Relaxed structures from a DFT study of the aqueous equilibrium [Co(C10H12N2O8)(H2O)]²⁻ ⇌ [Co(C10H12N2O8)(OH)]³⁻ + H⁺; ligand, in any protonation state: ethylenediaminetetraacetate

They can include metastable forms and fragments. Learned potentials proposed many of the starting structures.

A dissolved species (10 C, 1 Co, 13 H, 2 N and 9 O atoms, charge -3, quartet), relaxed in B3LYP-D4 in a continuum of water:
35
pbc="F F F"
Co -0.836 0.614 -1.005
O -0.675 2.501 0.146
C 0.507 2.913 0.34
O 0.811 4.05 0.775
C 1.653 1.962 -0.02
N 1.222 0.56 -0.098
C 2.055 -0.259 -0.993
C 3.541 -0.494 -0.644
O 4.069 0.099 0.332
O 4.138 -1.295 -1.42
C 1.024 -0.026 1.245
C 0.112 -1.242 1.198
N -1.188 -0.925 0.575
C -1.768 -2.097 -0.093
C -1.284 -2.256 -1.538
O -0.89 -1.202 -2.13
O -1.353 -3.389 -2.065
C -2.142 -0.293 1.489
C -3.214 0.485 0.715
O -2.916 0.838 -0.471
O -4.291 0.749 1.293
H 2.022 2.273 -1.01
H 2.477 2.108 0.694
H 2.031 0.202 -1.992
H 1.591 -1.247 -1.106
H 0.579 0.748 1.885
H 1.984 -0.309 1.704
H 0.585 -2.038 0.608
H -0.024 -1.642 2.219
H -1.583 -3.025 0.473
H -2.86 -1.979 -0.161
H -1.614 0.437 2.12
H -2.622 -1.025 2.164
O -0.62 1.628 -2.699
H -0.523 2.576 -2.531

A dissolved species (10 C, 1 Co, 15 H, 2 N and 10 O atoms, charge -3, quartet), relaxed in B3LYP-D4 in a continuum of water:
38
pbc="F F F"
Co 0.368 -1.196 0.268
O 2.394 -1.629 0.704
C 3.211 -0.671 0.513
O 4.455 -0.775 0.598
C 2.632 0.69 0.101
N 1.236 0.868 0.522
C 1.143 1.275 1.93
C 1.7 2.655 2.352
O 1.618 2.891 3.591
O 2.178 3.442 1.495
C 0.401 1.686 -0.384
C -1.068 1.296 -0.302
N -1.374 -0.098 -0.724
C -1.245 -0.245 -2.184
C 0.154 -0.638 -2.66
O 0.395 -0.54 -3.886
O 0.973 -1.074 -1.795
C -2.746 -0.391 -0.268
C -3.36 -1.772 -0.545
O -2.649 -2.737 -0.953
O -4.593 -1.849 -0.319
H 2.681 0.721 -0.996
H 3.291 1.485 0.479
H 1.659 0.523 2.546
H 0.091 1.252 2.245
H 0.478 2.757 -0.143
H 0.781 1.567 -1.406
H -1.415 1.409 0.734
H -1.655 2.004 -0.915
H -1.561 0.674 -2.708
H -1.905 -1.054 -2.526
H -2.773 -0.264 0.825
H -3.449 0.353 -0.687
O -0.202 -3.256 -0.281
O -0.432 -1.495 2.048
H 0.009 -1.012 2.758
H -1.149 -3.078 -0.559
H -0.273 -3.775 0.534

A dissolved species (10 C, 1 Co, 13 H, 2 N and 9 O atoms, charge -3, quartet), relaxed in B3LYP-D4 in a continuum of water:
35
pbc="F F F"
Co -0.866 -0.36 1.091
O -1.724 -1.984 -0.143
C -0.886 -2.823 -0.59
O -1.181 -3.917 -1.13
C 0.6 -2.491 -0.423
N 0.838 -1.06 -0.195
C 2.072 -0.788 0.558
C 3.437 -1.164 -0.058
O 4.435 -0.821 0.64
O 3.496 -1.772 -1.158
C 0.708 -0.279 -1.445
C 0.433 1.189 -1.165
N -0.761 1.369 -0.317
C -0.664 2.584 0.503
C 0.06 2.345 1.831
O 0.043 1.158 2.288
O 0.574 3.327 2.411
C -2.025 1.31 -1.054
C -3.19 0.964 -0.119
O -2.892 0.372 0.968
O -4.352 1.251 -0.482
H 1.151 -2.873 -1.295
H 0.953 -3.052 0.456
H 2.114 0.282 0.801
H 2 -1.312 1.523
H -0.122 -0.709 -2.022
H 1.612 -0.368 -2.068
H 0.326 1.735 -2.12
H 1.289 1.636 -0.642
H -0.186 3.412 -0.047
H -1.675 2.925 0.776
H -2.24 2.251 -1.591
H -1.972 0.509 -1.807
O -0.845 -1.654 2.612
H -0.562 -1.192 3.412

A dissolved species (10 C, 1 Co, 15 H, 2 N and 10 O atoms, charge -3, quartet), relaxed in B3LYP-D4 in a continuum of water:
38
pbc="F F F"
Co 0.959 0.433 0.862
O -1.256 -3.527 -1.204
C -0.541 -2.977 -0.331
O -0.848 -2.895 0.897
C 0.819 -2.409 -0.783
N 0.902 -0.94 -0.987
C 2.223 -0.658 -1.578
C 3.33 -0.58 -0.524
O 2.983 -0.172 0.63
O 4.501 -0.862 -0.86
C -0.198 -0.393 -1.813
C -1.43 -0.058 -0.981
N -1.167 0.843 0.175
C -1.124 2.256 -0.246
C 0.203 2.704 -0.862
O 0.185 3.713 -1.605
O 1.249 2.061 -0.541
C -2.249 0.622 1.171
C -2.001 1.245 2.559
O -2.364 2.432 2.754
O -1.474 0.498 3.438
H 1.08 -2.911 -1.73
H 1.574 -2.683 -0.032
H 2.195 0.331 -2.055
H 2.491 -1.397 -2.351
H 0.174 0.504 -2.32
H -0.495 -1.103 -2.605
H -2.19 0.394 -1.643
H -1.868 -0.976 -0.582
H -1.261 2.89 0.642
H -1.951 2.485 -0.941
H -3.202 1.014 0.772
H -2.352 -0.46 1.304
O 1.249 1.682 2.386
O 0.405 -1.081 2.298
H 1.818 2.405 2.087
H -0.31 -0.609 2.797
H -0.058 -1.818 1.804

A dissolved species with 12 outer waters (10 C, 1 Co, 37 H, 2 N and 21 O atoms, charge -3, quartet), relaxed in B3LYP-D4 in a continuum of water:
71
pbc="F F F"
Co -1.022 -0.005 -0.743
O -1.332 1.938 0.256
C -0.243 2.548 0.461
O -0.145 3.799 0.56
C 1.026 1.709 0.575
N 0.737 0.268 0.605
C 1.832 -0.553 0.069
C 3.177 -0.564 0.809
O 3.378 0.201 1.782
O 4.028 -1.383 0.337
C 0.24 -0.183 1.927
C -0.545 -1.482 1.819
N -1.661 -1.376 0.854
C -1.948 -2.666 0.212
C -1.051 -2.922 -0.998
O -0.606 -1.894 -1.605
O -0.833 -4.101 -1.351
C -2.868 -0.759 1.411
C -3.719 -0.106 0.32
O -3.167 0.093 -0.808
O -4.889 0.243 0.603
H 1.646 1.933 -0.305
H 1.59 2.046 1.459
H 2.036 -0.226 -0.96
H 1.496 -1.594 -0.01
H -0.403 0.61 2.329
H 1.07 -0.319 2.638
H 0.117 -2.29 1.479
H -0.914 -1.774 2.818
H -1.874 -3.505 0.923
H -2.978 -2.662 -0.175
H -2.582 0.047 2.103
H -3.48 -1.477 1.983
O -0.538 0.948 -2.438
H -0.832 1.87 -2.415
O -5.679 0.48 3.213
H -5.376 0.363 2.279
H -5.034 1.091 3.599
O 5.803 0.165 3.072
H 6.246 -0.556 2.579
H 4.92 0.206 2.628
O 1.741 -4.984 -0.484
H 0.858 -4.704 -0.796
H 2.363 -4.335 -0.895
O 1.854 0.723 -3.436
H 1.818 1.076 -4.337
H 0.922 0.864 -3.056
O -2.606 4.802 -0.385
H -1.702 4.528 -0.1
H -3.17 4.391 0.301
O 6.505 -1.908 1.259
H 5.582 -1.723 0.935
H 6.462 -2.797 1.641
O -3.544 2.934 1.567
H -2.756 2.544 1.116
H -4.268 2.328 1.343
O 2.259 4.991 1.073
H 1.389 4.556 0.886
H 2.088 5.938 0.965
O 3.438 -3.141 -1.666
H 2.791 -2.703 -2.272
H 3.628 -2.473 -0.961
O -3.589 2.612 -2.089
H -3.446 1.769 -1.61
H -3.188 3.303 -1.524
O 1.533 -2.029 -3.319
H 0.735 -2.046 -2.738
H 1.717 -1.066 -3.429
O -1.835 -0.414 -4.316
H -1.357 0.119 -3.612
H -1.845 -1.314 -3.959

A dissolved species with 12 outer waters (10 C, 1 Co, 37 H, 2 N and 21 O atoms, charge -3, quartet), relaxed in B3LYP-D4 in a continuum of water:
71
pbc="F F F"
Co -1.009 0.278 -0.192
O -0.956 2.29 0.691
C 0.176 2.859 0.655
O 0.364 4.08 0.875
C 1.383 2 0.278
N 1.114 0.563 0.419
C 1.917 -0.272 -0.487
C 3.445 -0.283 -0.333
O 4.012 0.468 0.496
O 4.041 -1.091 -1.113
C 1.159 0.133 1.836
C 0.401 -1.167 2.053
N -0.994 -1.07 1.576
C -1.503 -2.369 1.115
C -1.131 -2.653 -0.339
O -0.923 -1.64 -1.083
O -1.086 -3.839 -0.731
C -1.903 -0.437 2.534
C -3.117 0.151 1.817
O -3.014 0.355 0.571
O -4.14 0.433 2.492
H 1.607 2.219 -0.778
H 2.253 2.324 0.868
H 1.704 0.039 -1.52
H 1.578 -1.312 -0.414
H 0.709 0.932 2.44
H 2.198 0.013 2.182
H 0.89 -1.981 1.502
H 0.435 -1.441 3.122
H -1.163 -3.196 1.76
H -2.603 -2.368 1.147
H -1.392 0.402 3.029
H -2.233 -1.132 3.325
O -1.218 1.147 -1.992
H -1.486 2.072 -1.902
O -2.784 -0.298 -3.524
H -2.192 0.287 -2.95
H -2.204 -1.028 -3.793
O 0.301 -1.814 -3.521
H 0.474 -0.859 -3.693
H -0.18 -1.811 -2.658
O 2.719 -2.882 -2.703
H 3.161 -2.199 -2.14
H 1.883 -2.463 -3.022
O 6.691 -1.545 -1.303
H 5.712 -1.388 -1.216
H 6.828 -2.453 -0.995
O 1.614 -4.74 -0.967
H 2.028 -4.084 -1.579
H 0.68 -4.456 -0.904
O -4.324 -0.14 5.165
H -4.252 0.067 4.201
H -5.178 0.229 5.432
O -5.487 2.448 1.23
H -5.886 2.988 1.928
H -5.063 1.689 1.706
O 6.748 0.436 0.732
H 5.761 0.475 0.672
H 6.964 -0.255 0.072
O -3.229 3.786 0.147
H -2.439 3.25 0.387
H -3.996 3.303 0.525
O -4.453 -1.045 -1.409
H -4.02 -0.565 -0.674
H -3.887 -0.835 -2.188
O 0.696 0.928 -3.753
H 0.35 1.293 -4.581
H -0.04 1.074 -3.071
O 2.852 5.186 0.83
H 2.688 6.139 0.878
H 1.95 4.774 0.841
